DFT results

When Ru3Pt2Ni (Cm) is calculated with SevenNet-l3i5 (machine-learned potential) (remark: without LO-TO splitting), the highest zone-center phonon is 233 cm⁻¹.
We ran r2SCAN+rVV10 on the (101) surface of Co5Hf4Zr (P4/mmm) (9.2-Å-thick slab) and found that its density of states within about 0.2 eV of the Fermi level is 0.520 states/eV per atom, its spin polarisation near the Fermi level is 30.84 % and its largest spin moment on one atom is 1.449 μB.
When Cu substituting for Rh in VRh2Ga (P4/mmm) (1 in 16) is calculated with HSE06 (remark: doubtful: the cells may differ in a second way, such as a distortion that only some of them made, so their differences needn't come from the stated change), the substitution energy is 1.2 eV.
When P_O (4-fold site) in Ca2O4Sn (Pbam) (on 1 of 16 sublattice sites) is calculated with r2SCAN, the net spin moment of the cell is 1 μB and the largest spin moment on one atom is 0.522 μB.
We ran r2SCAN+rVV10 on Si_Sn in O3SnSr (Cmcm) (on 1 of 6 sublattice sites) (remark: doubtful: it includes the strain energy of another functional's geometry) and found that its substitution energy is -1.5 eV.
When P_O (next to 3 Mg and 1 Ti) in inverse spinel Mg2O4Ti (Imma) (on 1 of 16 sublattice sites) is calculated with PBEsol, the substitution energy is 7.6 eV.
We ran SevenNet-l3i5 (machine-learned potential) on V_Hf^× in GeHfIr (P6_3mc) (36-atom host supercell, chemical potentials taken from the elemental phases) and found that its formation energy is 3.1 eV.
We ran HSE06 on the (100) surface of NbTa2 (I4/mmm) (6.6-Å-thick slab) (remark: doubtful: it includes the strain energy of another functional's geometry) and found that its surface energy is 2.8 J/m².
We ran HSE06 on CuHfNi2 (I4/mmm) (remark: doubtful: it includes the strain energy of another functional's geometry) and found that its formation energy is -0.3 eV per atom.
When Sn_As (next to 2 Hf and 4 La) in As5HfLa4 (I4) (on 1 of 15 sublattice sites) is calculated with r2SCAN, the substitution energy is 2.1 eV.
We ran mBEEF on the (100) surface of CdK2S4Sn (C2) (14.2-Å-thick slab) (remark: doubtful: it includes the strain energy of another functional's geometry) and found that its surface energy is 0.3 J/m².
When V_In^× (site 3 of 4) in AlAs7Ga2In4 (R3m) (56-atom host supercell, chemical potentials taken from the elemental phases) is calculated with r2SCAN (remark: doubtful), the formation energy is 3.4 eV.
We ran r2SCAN+rVV10 on Cl_Se (6-fold site) in K2PbSe4Zr (P2/m) (on 1 of 16 sublattice sites) (remark: doubtful: it includes the strain energy of another functional's geometry) and found that its substitution energy is -0.6 eV.
When Ga6NAs4Sb (Cm) is calculated with HSE06, the density of states within about 0.4 eV of the Fermi level is 0.058 states/eV per atom.
When Pb8SSe5 (C2/m) is calculated with r2SCAN, the density of states within about 0.4 eV of the Fermi level is 0.360 states/eV per atom and the energy of mixing from Pb4S3 and Pb4Se3 in the R-3m structure is 0.119 meV/atom.
We ran HSE06+D3 on I6Li2Te (R-3) and found that its calculated smallest direct gap is 2.728 eV and its hole mass (harmonic mean over directions) is 1.419 m_e.
We ran HSEsol on Au3In2NiPd3 (Cm) and found that its calculated band gap is 0.0 eV.
We ran MACE-MPA-0 (machine-learned potential) on Al_Ti^× in Al5Ni2TaTi2 (P4/mbm) (40-atom host supercell, chemical potentials taken from the elemental phases) and found that its formation energy is 0.6 eV.
We ran PBEsol on O_N (site 1 of 3) in C2N5Nb6Ta (P-6m2) (dopant: O, 20%) and found that its density of states within about 0.4 eV of the Fermi level is 0.255 states/eV per atom.
We ran r2SCAN on HfPd2Ag (P4/mmm) and found that its lattice constant a is 3.415 Å and its lattice constant c is 5.785 Å.
When the (10-11) surface of GeMn3 (P6_3/mmc) (6.0-Å-thick slab) is calculated with PBEsol (remark: doubtful), the magnetic moment is 1.0 μB per atom.
When As4Cd2Ge (Pnma) is calculated with r2SCAN+rVV10, the formation energy is -0.1 eV per atom.
We ran SevenNet-l3i5 (machine-learned potential) on VNi5 (C2/m) (remark: without LO-TO splitting) and found that its highest zone-center phonon is 285 cm⁻¹.
When the (110) surface of Ca3RhSn3 (C2/m) (8.4-Å-thick slab) is calculated with vdW-DF3-opt1, the work function is 2.7 eV.
When V_Ge^× (site 2 of 15) in CGe15 (P1) (32-atom host supercell, Ge-rich regime) is calculated with SOGGA11 (remark: doubtful: it includes the strain energy of another functional's geometry), the formation energy is 2.6 eV.
When a neutral Si-on-Sn antisite in SnGe10Si (P3m1) (48-atom cell) is calculated with HSE06, the calculated widest gap near the Fermi level is 0.345 eV and the calculated gap between filled and empty levels is 0.345 eV.
We ran PBEsol on the (10-10) surface of Al3Ge2La3Rh (P-62m) (12.5-Å-thick slab) and found that its density of states within about 0.2 eV of the Fermi level is 0.540 states/eV per atom.
When CdGePAs (Cc) is calculated with N12 (remark: doubtful: the gap is so narrow that the bands may be inverted), the electron effective mass is 0.03 electron masses.
When the (110) surface of As2BCs3 (C2/c) (13.5-Å-thick slab) is calculated with HSE06, the mean distance to the nearest neighbour is 2.673 Å, the distance between the film's outermost nuclei is 11.82 Å and the shortest distance between two atoms is 1.866 Å.
We ran PBEsol on Ni2PdRh2 (Immm) and found that its density of states within about 0.4 eV of the Fermi level is 1.669 states/eV per atom, its spin polarisation near the Fermi level is -10.07 %, its largest spin moment on one atom is 0.367 μB and its energy of mixing from Rh4Pd and Ni4Pd in the Immm structure is 9.179 meV/atom.
We ran LDA on Al3As3BiGa (R3m) and found that its volume is 24 Å³ per atom.
We ran PBEsol on Na_Zr (site 1 of 4) in Te6Zr5 (P-3m1) (on 1 of 15 sublattice sites) and found that its density of states within about 0.4 eV of the Fermi level is 0.672 states/eV per atom.